Calculated properties

DFT-HSE06 predicts that In2ZrF6 (C2/m, no. 12) has a computed minimum direct band gap of 3.73 eV and a computed band gap with SOC of 3.23 eV.
DFT-r2SCAN predicts that Sr8In2Si (Immm, no. 71) has a magnetization M of 0.17 Bohr magnetons per atom.
DFT-r2SCAN predicts that Ag2BiO3 (Pnna, no. 52) has a ρ × λ (worst axis) of 350 ×10⁻¹⁶ Ω m².
DFT-r2SCAN predicts that La2Pd5Au5 (Pmmm, no. 47) has an Au 5d PDOS per atom integrated over occupied states of 9.7 and an occupied Au 5d band center relative to the Fermi level of -4.65 eV.